## the product complex of the gas-phase silylation Al(CH3)2Cl + Si2H6 → Al(SiH3)(CH3)Cl + SiH3CH3, singlet
PBE0-D3(BJ)//ωB97X-D3(BJ) results
remark: not checked against measurements
relative enthalpy at 298 K (vs. separated reactants): -28.8 kJ mol⁻¹

## an intermediate of the gas-phase ligand exchange Rh(cod)Cp + Al(CH3)3 → Rh(CH3)(cod) + Al(CH3)2Cp, singlet, with both the old and the new bonds; cod: 1,5-cyclooctadiene
PBE0-D3(BJ)//ωB97X-D3(BJ) results
remark: not checked against measurements
relative enthalpy at 298 K (vs. separated reactants): 12.4 kJ mol⁻¹

## the reactant complex of the gas-phase abstraction WO2Cl2 + H → WO2Cl + HCl, doublet
PW6B95-D3(BJ)//ωB97X-D3(BJ) results
remark: not checked against measurements; strong spin-orbit coupling is left out
relative enthalpy at 298 K (vs. separated reactants): -1.3 kJ mol⁻¹

## prereaction complex for gas-phase formation of MoO(OSi(OSiH3)3)F3 and CH3F from MoOF4 and Si(OCH3)(OSiH3)3, singlet; second reactant: a molecular model of a methoxy group; surface modeled: silica
PW6B95-D3(BJ)//ωB97X-D3(BJ) results
remark: not checked against measurements
relative enthalpy at 298 K (vs. separated reactants): -79.3 kJ mol⁻¹

## the product complex of the gas-phase ligand exchange RuCl2(CO)3 + Si2H6 → RuHCl(CO)3 + SiH3SiH2Cl, singlet
PW6B95-D3(BJ)//ωB97X-D3(BJ) results
remark: not checked against measurements
relative enthalpy at 298 K (vs. separated reactants): -99.8 kJ mol⁻¹

## the reactant complex of the gas-phase ligand exchange RhCl(PF3)2 + Zn(C2H5)2 → Rh(C2H5)(PF3)2 + Zn(C2H5)Cl, singlet
PBE0-D3(BJ)//ωB97X-D3(BJ) results
remark: not checked against measurements
relative enthalpy at 298 K (vs. separated reactants): -86.7 kJ mol⁻¹

## the reactant complex of the gas-phase oxidative addition RhCp + HI → RhHCpI, triplet
PBE0-D3(BJ)//ωB97X-D3(BJ) results
remark: not checked against measurements
relative enthalpy at 298 K (vs. separated reactants): -84.1 kJ mol⁻¹

## the reactant complex of the gas-phase ligand exchange Cu(hfac)(vtms) + AlH3 → CuH(vtms) + AlH2(hfac), singlet; hfac: hexafluoroacetylacetonate, vtms: vinyltrimethylsilane, SiC5H12
r²SCAN-D4//ωB97X-D3(BJ) results
remark: not checked against measurements
relative enthalpy at 298 K (vs. separated reactants): -63.6 kJ mol⁻¹

## product complex of the gas-phase protolysis Mo(CH2CHCH2)Cp(CO)2 + HCl → MoCpCl(CO)2 + CH3CHCH2, total electron spin 0
ωB97M-V//ωB97X-D3(BJ) results
remark: not checked against measurements
relative enthalpy at 298 K (vs. separated reactants): -79.7 kJ mol⁻¹

## reactant complex (RC) of MoCl5(g) + SiH3NHSiH3(g) → Mo(N(SiH3)2)Cl4(g) + HCl(g), doublet; second reactant: a molecular model of an imide bridge; surface modeled: silicon nitride
PW6B95-D3(BJ)//ωB97X-D3(BJ) results
remark: not checked against measurements
relative enthalpy at 298 K (vs. separated reactants): -67.8 kJ mol⁻¹

## reactant complex of the gas-phase abstraction Ru(C2H5)Cp(CO)2 + CH3 → Ru(CH3CH)Cp(CO)2 + CH4, spin doublet
PW6B95-D3(BJ)//ωB97X-D3(BJ) results
remark: not checked against measurements
relative enthalpy at 298 K (vs. separated reactants): -2.6 kJ mol⁻¹

## reactant complex of the gas-phase reaction CoCp(CO) + HOSiH2OSiH2OH → CoH(OSiH2OSiH2OH)Cp(CO), triplet; second reactant: a molecular model of a pair of neighbouring silanols; surface modeled: silica
PBE0-D3(BJ)//ωB97X-D3(BJ) results
remark: not checked against measurements
relative enthalpy at 298 K (vs. separated reactants): -47.7 kJ mol⁻¹

## pre-reactive complex for the protonolysis reaction NbI5 + CH3OH → Nb(CH3O)I4 + HI in the gas phase, total electron spin 0
PBE0-D3(BJ)//ωB97X-D3(BJ) results
remark: not checked against measurements
relative enthalpy at 298 K (vs. separated reactants): -62.2 kJ mol⁻¹

## intermediate in the gas-phase ligand-exchange reaction RhCl(PF3)2 + SiH2Cl2 → RhH(PF3)2 + SiHCl3, S = 0, its only reacting bonds being the original Rh–Cl and the newly formed Rh–H
PBE0-D3(BJ)//ωB97X-D3(BJ) results
remark: not checked against measurements
relative enthalpy at 298 K (vs. separated reactants): -97.3 kJ mol⁻¹

## post-reactive complex for Zn(C2H5)2 + BH3 → ZnH(C2H5) + BH2CH2CH3 (ligand exchange, gas phase), total electron spin 0
ωB97M-V//ωB97X-D3(BJ) results
remark: not checked against measurements
relative enthalpy at 298 K (vs. separated reactants): -149.9 kJ mol⁻¹

## post-reactive complex for Ti(CH3)Cl3 + AlH3 → TiH(CH3)Cl2 + AlH2Cl (ligand exchange, gas phase), total electron spin 0
PBE0-D3(BJ)//ωB97X-D3(BJ) results
remark: not checked against measurements
relative enthalpy at 298 K (vs. separated reactants): -97.3 kJ mol⁻¹